Computed values

Calculations on the (100) surface of orthorhombic stannous sulfate in Pnma with DFT-r2SCAN (remark: about 1.5 eV less on a face of like energy; the crystal distorts in a learned potential) yield a semilocal ionisation energy of 8.28 eV and a semilocal electron affinity of 3.57 eV.

Calculations on the (0001) surface of trigonal MnReAsO7 in P-3 with r2SCAN+U+rVV10 yield a semilocal ionisation energy of 8.18 eV and a semilocal electron affinity of 5.89 eV.

Calculations on the (001) surface of monoclinic LiVMoO6 in P2_1/m with r2SCAN+rVV10 (remark: about 0.5 eV more on a face of like energy; the crystal distorts in a learned potential) yield a semilocal ionisation energy of 7.34 eV and a semilocal electron affinity of 4.36 eV.

With r2SCAN+rVV10, we obtain for the (0001) surface of Fr2O in P-3m1 a semilocal ionisation energy of 2.11 eV and a semilocal electron affinity of 1.11 eV.

With r2SCAN+rVV10, we obtain for the (001) surface of V2F9 in P21/c a semilocal ionisation energy of 8.62 eV and a semilocal electron affinity of 7.10 eV.

With DFT-r2SCAN, we obtain for the (010) surface of Ga6SbIO14F2 in C2/m a semilocal ionisation energy of 8.25 eV and a semilocal electron affinity of 6.73 eV.

With DFT-r2SCAN, we obtain for the (110) surface of triclinic Cs2Pb2O3 in P-1 (remark: about 0.6 eV more on a face of like energy) a semilocal ionisation energy of 3.45 eV and a semilocal electron affinity of 0.69 eV.

Calculations on the (010) surface of orthorhombic strontium metatantalate in Pbcn (against: SiC) with DFT-r2SCAN (remark: about 0.6 eV less on a face of like energy) yield a semilocal ionisation energy of 7.81 eV and a semilocal electron affinity of 2.87 eV.

Calculations on the (001) surface of tetragonal Ge7Se12F4 in P-4 with r2SCAN+rVV10 yield a semilocal ionisation energy of 7.46 eV and a semilocal electron affinity of 5.43 eV.

Calculations on the (0001) surface of hexagonal WMoN4H4 in P-6m2 with r2SCAN+rVV10 yield a semilocal ionisation energy of 2.82 eV and a semilocal electron affinity of 1.00 eV.

Calculations on the (010) surface of monoclinic Nb5V7O30 in P2 with r2SCAN+rVV10 yield a semilocal ionisation energy of 8.93 eV and a semilocal electron affinity of 7.06 eV.

Calculations on the (0001) surface of hexagonal LaTa3W3MoSe14 in P-6 with r2SCAN+rVV10 yield a semilocal ionisation energy of 3.29 eV and a semilocal electron affinity of 2.26 eV.

With r2SCAN+rVV10, we obtain for the (001) surface of PbFCl-type bismuth oxybromide a semilocal ionisation energy of 7.44 eV and a semilocal electron affinity of 4.90 eV. Experimentally, BiOBr (P4/nmm) has an ionisation energy of 5.94 eV (as-prepared powder, UPS).

With r2SCAN+rVV10, we obtain for the (001) surface of RbNaLi6Si8O20 in C2/m a semilocal ionisation energy of 5.25 eV and a semilocal electron affinity of 0.51 eV.

Calculations on the (001) surface of Tl3Lu2AlCl18 in P21212 with DFT-r2SCAN yield a semilocal ionisation energy of 8.67 eV and a semilocal electron affinity of 6.94 eV.

Calculations on the (001) surface of monoclinic Hg2Cd3O4(OH)Cl in C2/m with r2SCAN+rVV10 yield a semilocal ionisation energy of 7.95 eV and a semilocal electron affinity of 6.76 eV.

With r2SCAN+rVV10, we obtain for the (011) surface of orthorhombic nickel chromate in Cmcm a semilocal ionisation energy of 7.57 eV and a semilocal electron affinity of 5.91 eV.

With r2SCAN+rVV10, we obtain for the (001) surface of triclinic zirconium tungstate in P-1 a semilocal ionisation energy of 9.02 eV and a semilocal electron affinity of 7.38 eV.

Calculations on the (0001) surface of trigonal LiCaTeI in P-3m1 (against: InP) with r2SCAN+rVV10 yield a semilocal ionisation energy of 6.22 eV and a semilocal electron affinity of 3.07 eV.

Calculations on the (010) surface of monoclinic wolframite scandium niobate with r2SCAN+rVV10 yield a semilocal ionisation energy of 7.36 eV and a semilocal electron affinity of 3.37 eV.

Calculations on the (001) surface of tetragonal Ba2Ta2O7 in I4/mmm with r2SCAN+rVV10 yield a semilocal ionisation energy of 3.45 eV and a semilocal electron affinity of 0.70 eV.

With r2SCAN+rVV10, we obtain for the (001) surface of triclinic Bi2V2WMoO14 in P-1 a semilocal ionisation energy of 9.25 eV and a semilocal electron affinity of 7.09 eV.

With r2SCAN+U+rVV10, we obtain for the (131) surface of monoclinic Na3Ni2TaO6 in C2/m (against: Si) a semilocal ionisation energy of 5.04 eV and a semilocal electron affinity of 1.36 eV.

With r2SCAN+rVV10, we obtain for the (11-20) surface of Ge5O(AsO4)6 in R-3 a semilocal ionisation energy of 10.40 eV and a semilocal electron affinity of 6.78 eV.